wurtzite GaN [P63mc], Be on Ga's site next to interstitial F
functional: HSE06
remark: Be_Ga–F_i can rearrange into a lower defect
net spin moment (charge 0): 0 μB
net spin moment (charge -1): 1 μB
net spin moment (charge -2): 0 μB

strontium indium oxide SrIn2O4 [#62], point defect Mg_In, site 4c at 0.07 0.25 0.39
functional: r²SCAN with HSE06 band edges
transition level above valence band (0/-1): 1.07 eV
transition level below conduction band (0/-1): 2.39 eV

Ir0.5Rh0.5Ge [Pnma], random alloy
functional: r2SCAN
formation energy: -0.45 eV per atom

alpha-Mg2O7V2, vanadium self-interstitial
functional: r²SCAN with HSE06 band edges
unpaired electrons (charge +4): 1
unpaired electrons (charge +3): 2
unpaired electrons (charge +2): 1

intermetallic CaY2Cu3 (103) surface [#123], terminated by Cu over CaY2Cu
functional: r2SCAN
work function: 3.13 eV

ScBi2 [I4/mmm]
functional: r²SCAN+rVV10
volume: 27.7 Å³ per atom

ordered Hf0.75Ti0.25O2 [#2], self-trapped hole (STH)
functional: r2SCAN
trapping energy: 0.32 eV
level above valence band: 0.96 eV
distortion energy: 0.64 eV

Bi2MgS4 [C2/m], (31-2) surface, ending in S over Bi, from the bulk band edges
functional: HSE06
electron affinity: 3.29 eV

C [Fd-3m], interstitial C, in the growth that favours it most
functional: r²SCAN with HSE06 band edges
formation energy with Fermi level at valence band top (charge +2): 10.47 eV
formation energy with Fermi level at valence band top (charge +1): 10.29 eV
formation energy with Fermi level at valence band top (charge 0): 12.19 eV
formation energy with Fermi level at valence band top (charge -1): 15.65 eV
formation energy with Fermi level at valence band top (charge -2): 20.89 eV

cesium dysprosium chloride Cs2DyCl5 [#62], (100) surface, terminated by 2 Cl over Cs, Cl, Dy and Cs, from the bulk band edges
functional: r²SCAN+rVV10
remark: 4f levels left out
ionization potential: 7.32 eV

hafnon (HfO4Si), (100) surface, terminated by O over HfSiO2, from the bulk band edges
functional: HSE06
ionization potential: 9.10 eV

CdBeS2 [I-42d], Cd on S's site, in the growth that favours it most
functional: r²SCAN with HSE06 band edges
formation energy with Fermi level at valence band top (charge +2): -1.15 eV
formation energy with Fermi level at valence band top (charge +1): 1.04 eV
formation energy with Fermi level at valence band top (charge 0): 3.55 eV
formation energy with Fermi level at valence band top (charge -1): 6.81 eV
formation energy with Fermi level at valence band top (charge -2): 10.29 eV
formation energy with Fermi level at valence band top (charge -3): 14.49 eV

alpha-quartz O2Si [#154], (S_O–H_i) defect complex
functional: r2SCAN
metastable transition level above valence band (+1/0): 4.82 eV
metastable transition level above valence band (0/-1): 3.42 eV

clinopyroxene CaZnGe2O6 [C2/c], interstitial H, in the growth that favours it most
functional: r²SCAN with HSE06 band edges
formation energy with Fermi level in mid gap: 0.27 eV

BaO10Sc2Si3 [#11], point defect V_O, site 4f at 0.46 0.14 0.17
functional: r²SCAN with HSE06 band edges
remark: further charges may be stable
transition level above valence band (+2/0): 3.71 eV
transition level below conduction band (+2/0): 3.13 eV

ordered zinc-blende Si0.5Ge0.5, migration of the Li interstitial, q=+1
functional: HSE06
migration barrier (in all three dimensions): 0.56 eV